Simulation summary

With PBEsol ΔSCF on r²SCAN+rVV10 geometries, we obtain for a C atom (bonded to H and 2 C; one of 3 alike) of intact adsorbed aniline on La2O3(0001) (hexagonal phase, clean surface) (coverage 0.83 per nm²) (remark: not checked against measurements; a little less sure, as it converged slowly) a core-level C 1s binding-energy shift relative to C bonded to H and 2 C in gaseous aniline, a mean over 3 such atoms of -0.41 eV. Calculations on a C atom (in C3NiO3; bonded to O and Ni; one of 3 alike) of the adsorbed product of the step Ni(CO)4 → Ni(CO)3* + CO* on Al(111) (clean surface) (coverage 0.91 per nm²) with RPBE ΔSCF on r²SCAN+rVV10 geometries (remark: not checked against measurements; the product may have lower forms) yield a C 1s BE shift (adsorbate-free surface WF added, ref. C bound to O and Ni in Ni(CO)4 gas) of -3.43 eV. Calculations on a C atom (bonded to O and 2 C) of intact adsorbed hexafluoroacetylacetone (enol) on hydroxylated monoclinic (-111) HfO2 with surface densities of 2.3 × 10¹⁴ cm⁻² terminal OH, 2.3 × 10¹⁴ cm⁻² bridging OH and 2.3 × 10¹⁴ cm⁻² H2O (coverage 0.76 per nm²) with r²SCAN ΔSCF on r²SCAN+rVV10 geometries (remark: not checked against measurements; at best metastable, as a reacted form is lower; a bond of the surface opens) yield a C 1s binding energy shift relative to C bonded to O and 2 C in gas-phase Hhfac (heavy-atom neighbors at 1.23, 1.43 and 1.54 Å) of -2.55 eV, an initial-state part of the C 1s shift (relative to C bonded to O and 2 C in gaseous Hhfac, 1.23, 1.43 and 1.54 Å from its heavy neighbours) of -1.14 eV and a final-state (screening) part of the C 1s shift (relative to C bonded to O and 2 C in gaseous Hhfac, 1.23, 1.43 and 1.54 Å from its heavy neighbours) of -1.41 eV. With PBEsol ΔSCF on r²SCAN+rVV10 geometries, we obtain for a C atom (in a molecule with no bond to the surface; bonded to N and 3 C; one of 2 alike) of intact adsorbed SiH2(NHtBu)2 on β-Si3N4(0001) surface with 6.0 NH2 and 6.0 NH groups per nm² (coverage 0.67 per nm²) (remark: not checked against measurements) a core-level C 1s binding-energy shift (relative to C bonded to N and 3 C in gaseous SiH2(NHtBu)2) of -1.12 eV. Calculations on a C atom (in C5H4; bonded to H and 2 C, and to W of the surface; one of 2 alike) of the adsorbed product of the step C5H5* → C5H4* + H* (earlier: Cp is adsorbed alone) on W(110) (clean surface) (coverage 0.88 per nm²) with r²SCAN ΔSCF on r²SCAN+rVV10 geometries (remark: not checked against measurements; the product may have lower forms) yield a core-level C 1s binding-energy shift (relative to C bonded to H and 2 C in gaseous CpH, C-C 1.35 to 1.46 Å, after adding the adsorbate-free surface's work function) of -0.67 eV, an initial-state part of the C 1s shift (relative to C bonded to H and 2 C in gaseous CpH, C-C 1.35 to 1.46 Å, after adding the adsorbate-free surface's work function) of 2.40 eV and a final-state (screening) part of the C 1s shift (relative to C bonded to H and 2 C in gaseous CpH, C-C 1.35 to 1.46 Å, after adding the adsorbate-free surface's work function) of -3.07 eV. With r²SCAN ΔSCF on r²SCAN+rVV10 geometries, we obtain for a C atom (bonded to 3 H and N; one of 4 alike) of intact adsorbed SiMe2(NMe2)2 on bare RuAl(110) (coverage 1.00 per nm²) (remark: not checked against measurements; the hole is probably overscreened in this small cell) a work-function-corrected C 1s BE shift (adsorbate-free surface Φ added) relative to C bonded to 3 H and N in gas-phase Me2Si(NMe2)2 of -0.38 eV. With RPBE ΔSCF on r²SCAN+rVV10 geometries, we obtain for a C atom (bonded to 2 H and 2 C) of intact adsorbed Si(nPr)(OMe)3 on O-precovered Ru(0001) (0.25 ML, hcp sites, 2×2) (coverage 0.57 per nm²) (remark: not checked against measurements) a core-level C 1s binding-energy shift (relative to C bonded to 2 H and 2 C in gaseous Si(nPr)(OMe)3, after adding the adsorbate-free surface's work function) of -0.82 eV. With HSE06 ΔSCF on r²SCAN+rVV10 geometries, we obtain for a C atom (in C4H12NOSi; bonded to 3 H and C; one of 3 alike) of the adsorbed product of the step O-SiH2(NHtBu)* + OH → O-SiH(NHtBu)(OH)* + H (earlier: SiH2(NHtBu)2 binds at O-H and loses NHtBu as tBuNH2) on (101)-oriented α-cristobalite SiO2 with a single-silanol surface concentration of 4.9 × 10¹⁴ cm⁻² (coverage 0.61 per nm²) (remark: not checked against measurements; the product may have lower forms) a core-level C 1s binding-energy shift (relative to C bonded to 3 H and C in gaseous SiH2(NHtBu)2) of 0.13 eV. Calculations on a C atom (bonded to 3 H and Al; one of 3 alike) of intact adsorbed AlMe3 on Si(100)-2×1 surface saturated with H–Si–Si–NH2 dimers, all oriented the same way within a row (coverage 0.85 per nm²) with HSE06 ΔSCF on r²SCAN+rVV10 geometries (remark: not checked against measurements) yield a ΔEB(C 1s) relative to gaseous Me3Al (reference C bound to 3 H and Al) of -2.38 eV. With PBEsol ΔSCF on r²SCAN+rVV10 geometries, we obtain for a C atom (in C5HF6O2; bonded to O and 2 C; one of 2 alike) of reacted hexafluoroacetylacetone (enol) (split into C5HF6O2 (on In and Zn) and H (on O)) on bare a-InGaZnO4 (coverage 0.86 per nm²) (remark: not checked against measurements; one small patch, and a learned potential made the glass; other products may be lower; less sure, as electrons probably drifted into a level that the hole pulls down) a core-level C 1s binding-energy shift (relative to C bonded to O and 2 C in gaseous Hhfac, a mean over 2 such atoms) of -1.13 eV. Calculations on a C atom (bonded to 3 H and Al; one of 2 alike) of intact adsorbed AlMe2Cl on AlN(10-10), with one OH on each top Al and one H on each top N (coverage 1.08 per nm²) with PBEsol ΔSCF on r²SCAN+rVV10 geometries (remark: not checked against measurements; the surface is metastable, as it has a lower form) yield a chemical shift of the carbon 1s binding energy relative to carbon bound to 3 H and Al in vapour-phase dimethylaluminium chloride of -2.10 eV. With r²SCAN ΔSCF on r²SCAN+rVV10 geometries, we obtain for a C atom (bonded to 3 H and N; one of 8 alike) of intact adsorbed Sn(NMe2)4 on bare NiSi (010) substrate (Pnma axes, b < a, c) (coverage 0.44 per nm²) (remark: not checked against measurements; the thin slab distorts; the surface is metastable, as it has a lower form; at best metastable, as a reacted form is lower; a charge-transfer final state, so the main line may lie higher) a work-function-corrected C 1s binding energy shift (adsorbate-free surface Φ added) from C bonded to 3 H and N in tetrakis(dimethylamido)tin(IV) vapour of -1.07 eV and a final-state (screening) part of the C 1s shift (relative to C bonded to 3 H and N in gaseous Sn(NMe2)4, after adding the adsorbate-free surface's work function) of -1.47 eV. With r²SCAN ΔSCF on r²SCAN+rVV10 geometries, we obtain for a C atom (in C4H11NSi; bonded to 3 H and C; one of 2 alike) of reacted SiH3(NEt2) (split into C4H11NSi (on Ir and O), OH (with O from the slab, with no bond to the surface) and H (on Ir)) on Ir(111)-(2×2) with 0.25 ML of O in fcc sites (coverage 0.98 per nm²) (remark: not checked against measurements; other products may be lower; the hole is probably overscreened in this small cell) a core-level C 1s binding-energy shift (relative to C bonded to 3 H and C in gaseous SiH3(NEt2), after adding the adsorbate-free surface's work function) of -0.17 eV and a final-state (screening) part of the C 1s shift (relative to C bonded to 3 H and C in gaseous SiH3(NEt2), after adding the adsorbate-free surface's work function) of -1.46 eV. With r²SCAN ΔSCF on r²SCAN+rVV10 geometries, we obtain for a C atom (in CO; bonded to O, and to 3 Rh of the surface; one of 2 alike) of reacted dicobalt hexacarbonyl tert-butylacetylene (split into C10H10Co2O4 (on Rh) and 2 × CO (on Rh)) on Rh(111) (clean surface) (coverage 1.01 per nm²) (remark: not checked against measurements; other products may be lower) a core-level C 1s binding-energy shift (relative to C bonded to O and Co in gaseous CCTBA, a mean over 6 such atoms, after adding the adsorbate-free surface's work function) of -2.86 eV, an initial-state part of the C 1s shift (relative to C bonded to O and Co in gaseous CCTBA, a mean over 6 such atoms, after adding the adsorbate-free surface's work function) of -0.10 eV and a final-state (screening) part of the C 1s shift (relative to C bonded to O and Co in gaseous CCTBA, a mean over 6 such atoms, after adding the adsorbate-free surface's work function) of -2.76 eV. With HSE06 ΔSCF on r²SCAN geometries, we obtain for Sc on Si's site next to Si on C's site in 4H-SiC in P63mc (4H polytype, charge +1, on the Si site with 4 C at 1.88 to 1.89 Å and the C site with 4 Si at 1.88 to 1.90 Å, atom: C with 3 Si at 1.83 to 1.84 Å and 1 Sc at 2.14 Å, 2.1 Å from the defect) (remark: such values missed their lab check) a C 1s core-level shift relative to the same site in the perfect crystal of -0.56 eV and a C 1s core-level binding energy shift relative to the average over C sites in the perfect crystal of -0.58 eV. With HSE06 ΔSCF on r²SCAN+rVV10 geometries, we obtain for a C atom (bonded to 3 H and N; one of 4 alike) of intact adsorbed Zr(NEtMe)4 on amorphous Al2O3 with 7.2 OH groups/nm² (coverage 0.45 per nm²) (remark: not checked against measurements; one small patch, and a learned potential made the glass; the surface is metastable, as it has a lower form; at best metastable, as a reacted form is lower; a bond of the surface opens) a core-electron binding-energy shift, C 1s, relative to C bonded to 3 H and N in Zr(NEtMe)4 gas, averaged over 4 such sites of -0.24 eV.